* Hg3Cd2SSeTe3 (Cm): TPSS (remark: doubtful: it includes the strain energy of another functional's geometry) ΔE_mix vs. Cm Cd5SSeTe3 and Cm Hg5SSeTe3 -3.134 meV per atom